compound  system  theory  remark  result
interstitial O near the interface of SiO2 on the polar faces of 4H-SiC  5.0 Å into the amorphous SiO2 from interface 2, the C face, (000-1), of 4H-SiC against SiO2, bonded to 2 Si at charge 0, bonded to 2 Si at charge -2  HISS  one site in one model; includes a wider rearrangement of the stack; the defect moves or rebonds away from this site; not converged with the cell's size; its depth differs with its charge; the same calculation in HSE06 missed its lab check  effective electron correlation energy, U_eff, of the defect in charge state -1 0.11 eV
oxygen vacancy near the HfO2/GaN(0001) interface  1.5 Å into amorphous HfO2 from interface 2 (N face, (000-1), of GaN), site bonded to 3 Hf  HSE06 hybrid DFT  one site in one model; the defect moves or rebonds away from this site; this method missed its lab check  effective electron correlation energy, U_eff, of the defect in charge state 0 1.68 eV; effective electron correlation energy, U_eff, of the defect in charge state -1 0.12 eV
N-on-O substitutional defect near the amorphous Al2O3/amorphous InGaZn4O7 heterointerface  1.0 Å from interface 1 in a-InGaZn4O7, coordinated by 1 Al, 2 Ga and 1 Zn  HSE06 hybrid DFT  one site in one model; includes a wider rearrangement of the stack; not converged with the cell's size; this method missed its lab check  effective electron correlation energy, U_eff, of the defect in charge state +3 0.20 eV
interstitial O atom in the vicinity of the a-HfO2/a-In2O3 interface  site 2.4 Å deep on the a-HfO2 side of interface 1, coordination 1 Hf + 2 O for q = +2, 2 Hf + 2 In for q = -2  HSE06 hybrid DFT  one site in one model; the defect moves or rebonds away from this site; this method missed its lab check  effective electron correlation energy, U_eff, of the defect in charge state 0 1.28 eV; effective electron correlation energy, U_eff, of the defect in charge state -1 -1.05 eV
N on O's site near the interface of amorphous HfO2 on amorphous SiO2  1.3 Å into the amorphous HfO2 from interface 1, at a site bonded to 3 Hf  TASK  one site in one model; a nearby site is lower; a lower state of another sort isn't counted; includes a wider rearrangement of the stack; not converged with the cell's size; an unsure charge correction; the same calculation in HSE06 missed its lab check  effective electron correlation energy, U_eff, of the defect in charge state +4 -0.91 eV; effective electron correlation energy, U_eff, of the defect in charge state +3 0.29 eV
interstitial O near the interface of Al2O3 on Si(001)  0.6 Å into the Si from interface 2, the lower (001) face of Si against Al2O3, bonded to 2 Si at charge 0, bonded to 2 Al at charge -2  r2SCAN meta-GGA  one site in one model; not converged with the cell's size; its depth differs with its charge; the same calculation in HSE06 missed its lab check  effective electron correlation energy, U_eff, of the defect in charge state -1 -1.29 eV
interstitial F atom in the vicinity of the a-HfO2/a-InGaZn4O7 interface  z = 4.6 Å into a-HfO2 (z = 0 at interface 1), nearest bonded atoms 2 Hf at q = +1 and 3 Hf at q = -1  HISS  one site in one model; includes a wider rearrangement of the stack; involves a charge at which the stack's own anions bond to each other; its depth differs with its charge; the same calculation in HSE06 missed its lab check  effective electron correlation energy, U_eff, of the defect in charge state 0 -0.36 eV
a Si vacancy near the interface of Si2N2O on Si(001)  2.1 Å into the Si from interface 2, at a site bonded to 4 Si  r2SCAN meta-GGA  one site in one model; the same calculation in HSE06 missed its lab check  effective electron correlation energy, U_eff, of the defect in charge state +1 0.28 eV; effective electron correlation energy, U_eff, of the defect in charge state 0 0.93 eV; effective electron correlation energy, U_eff, of the defect in charge state -1 0.55 eV
interstitial In atom in the vicinity of the a-HfO2/a-In3GaZn2O8 interface  1.0 Å into the amorphous HfO2 from interface 1, bonded to 4 O at charge +3, bonded to 1 In + 3 O at charge +1  HISS  one site in one model; includes a wider rearrangement of the stack; not converged with the cell's size; the same calculation in HSE06 missed its lab check  effective electron correlation energy, U_eff, of the defect in charge state +2 -0.92 eV